DFT results

| Formula | System | Functional | Remark | Result |
|---|---|---|---|---|
| Hf(NEtMe)4 adsorbed on amorphous HfO2 with 6.7 OH per nm² | coverage 0.42 per nm², intact | ωB97M-V//r2SCAN+rVV10 | not checked against measurements; partly dissociated, with a bond stretched by over 18%; one small patch, and a learned potential made the glass; at best metastable, as a reacted form is lower in r2SCAN+rVV10 | adsorption energy, defined as E(adsorbate/surface) − E(surface) − E(free adsorbate) -2.21 eV |
| Si3N4 on GaN(1-100) | N atom (bonded to 4 Ga at 1.94 to 1.96 Å; 6.3 Å into the GaN from the interface) in a stack | HSE06 ΔSCF | atoms' shifts narrowly missed their lab check; one small model of the interface | N 1s core-electron binding energy shift (ΔCEBE), with the GaN interior average set to zero 0.00 eV |
| clean GaAs(001)-β2(2×4) | neutral C atom on As's site, 2.55 nm² cell | r2SCAN+rVV10 | a carrier lies partly on the slab's underside | ⟨d(C–host)⟩ for the bonds of C in the top atomic layer 1.96 Å; mean length of the C atom's bonds to the host (in the third atomic layer (a fourfold site)) 2.00 Å; mean length of the C atom's bonds to the host (in the third atomic layer (a threefold site next to one anion)) 1.97 Å; mean length of the C atom's bonds to the host (in the fifth atomic layer) 2.02 Å; mean length of the C atom's bonds to the host (in the seventh atomic layer) 2.03 Å |
| gaseous InCl2(NCO) | - | PBE0-D3(BJ) | - | d(In-Cl), centre to ligand 2.287 Å; d(In-N), centre to ligand 2.006 Å; q(In) of the central atom, IAO 1.14 e; Q$_{Bader}$ of the central In 1.70 e |
| a Si dangling bond (backed by two N and one O) near the interface of Si4O5N2 on Si(001) | 4.1 Å into the amorphous Si4O5N2 from interface 1, total charge 0, reaction: Si-F + H2O → Si-OH + HF | DFT (r2SCAN) | one path at one site in one model; an end point may not be fully relaxed; the path dips below its end; the products have a lower arrangement; not checked against measurements | reverse activation energy 0.86 eV; reaction energy, ΔE 0.87 eV |
| amorphous oxide with a metal composition of In:Ga:Zn = 1:3:2 | Ga atom (neighbours O at 1.80, 1.84, 1.86 and 1.87 Å; nearest metal Zn at 2.92 Å; 2.35 Å from the defect) at interstitial H (charge +1; as a hydroxyl; nearest metals Ga at 2.3 Å, Zn at 2.7 Å, In at 2.7 Å, Ga at 2.9 Å and In at 2.9 Å) | HSE06 ΔSCF on r2SCAN geometries | not checked against measurements; a learned potential made the glass; without the cell's charged background, about 0.2 eV higher per unit of positive charge | XPS chemical shift ΔE$_{b}$ of the Ga 2p level relative to its mean in the defect-free film 0.41 eV |
| Ag at the Σ5 (210)[001] symmetric tilt grain boundary in fcc Cu | one solute atom per 0.86 nm² | DFT (r2SCAN) | this method missed its lab check | impurity segregation energy from substitutional solution in bulk copper, energetically most favourable site (negative if bound) -0.59 eV |
| wurtzite GaN alloyed with Mg and Nb at 25% and 12.5% of the cation sites, respectively | stress-free, one quasi-random Ga30Mg12Nb6N48 cell | DFT (LDA) | not checked against measurements | a-axis lattice parameter 3.235 Å; c lattice parameter 5.174 Å |
| the gas-phase reaction SnPhCl3 → SnCl3 + Ph | - | a collision-limit estimate on PBE0-D3(BJ) | not checked against measurements | log10(k∞,max/s⁻¹) at 200 °C -14.6; log10(k∞,max/s⁻¹) at 300 °C -8.7; log10(k∞,max/s⁻¹) at 400 °C -4.5 |
| an isolated pair of neutral N and Ga atoms | lowest electronic state found, head-on collision, by centre-of-mass energy | scalar-relativistic PBE0 | not checked against measurements | distance of closest approach at 1000 eV 0.3795 Å; distance of closest approach at 3000 eV 0.2354 Å |
| gaseous AsI3 | name: arsenic triiodide | binary-encounter-Bethe (BEB) theory on Hartree-Fock orbitals with an ωB97M-V threshold | not checked against measurements | Maxwellian electron-impact ionization rate coefficient at T$_{e}$ = 2 eV 1e-15 m³/s; Maxwellian electron-impact ionization rate coefficient at T$_{e}$ = 3 eV 7.4e-15 m³/s; Maxwellian electron-impact ionization rate coefficient at T$_{e}$ = 5 eV 4.1e-14 m³/s; Maxwellian electron-impact ionization rate coefficient at T$_{e}$ = 10 eV 1.7e-13 m³/s |
| Si$_{0.5}$Ge$_{0.5}$(100)-(2×1) slab with every dimer atom bonded to a single H | etch step (*Ge)2(*SiH)GeH + H2O2(g) → (*Ge)2GeH(OH) + *SiH(OH) (H2O2 breaking the Ge-Si dimer bond), 1.22 nm² cell | rev-vdW-DF2//r2SCAN+rVV10 | not checked against measurements; one random arrangement of the alloy | reaction energy referenced to the separated reactants -4.44 eV |